Computed values

Ce1 Fe1 Ge2 (space group No. 63) | MS0 | volume: 17.6 Å³ per atom
ZrV2SnSe8 (space group P-3m1), no spin | r2SCAN+D3(BJ) | volume: 22.8 Å³ per atom